Sn3MgO4 [Amm2] by LDA → hole eff. mass (directional harmonic avg.) 0.837 m_e